Ru₂VSi in P4/mmm, tantalum substitutional on vanadium, 1 in 8 by r²SCAN (remark: doubtful) → net spin moment of the cell 7.712 μB
MoW₃NbC₅ in P3m1, neutral molybdenum vacancy, 40-atom cell by HSE12s → density of states within about 0.4 eV of the Fermi level 0.225 states/eV per atom
Al₆SbPAs₄ in Cm by PET-OMAD-S (machine-learned potential) → volume 23.4 Å³ per atom
Ga₄Mg₂Ca₃ (010) surface in C2/m, 9.0 Å film by BEEF-vdW → density of states within about 0.2 eV of the Fermi level 0.573 states/eV per atom
Sr8Pd5Au in I-4, Ag substituting for Pd (site 1 of 2), 20% Ag by WC → density of states within about 0.4 eV of the Fermi level 0.492 states/eV per atom
Ti3Ir2NiInAl2 in Amm2 by SevenNet-l3i5 (machine-learned potential) (remark: without LO-TO splitting) → highest zone-center phonon frequency 345 cm⁻¹
Ga₂Ba₃Ge₂ (010) surface in Immm, 5.0 Å film by HSEsol → work function 2.22 eV
TiV6Mn2 in C2/m, (100) surface, 13.2 Å film by r²SCAN → surface energy 3.33 J/m²
ordered Mg₀.₄Cd₀.₂Zn₀.₄S (100) surface in I-4m2, 3.9 Å film by HSEsol (remark: doubtful: it includes the strain energy of another functional's geometry) → surface energy 0.47 J/m²
SnHgCa, (10-10) thin film, about 8 Å thick, with Cd for the outermost Hg by HSE → calculated band gap 0.00 eV
Cs₂TeI₄ in I4/mmm by PBEsol+D3(BJ) (remark: doubtful: it includes the strain energy of another functional's geometry) → formation energy -1.25 eV per atom
ordered SnS₁.₅Te₀.₅, neutral tellurium vacancy in a sheet, 36-atom cell, from the pure elements by r²SCAN → formation energy 1.46 eV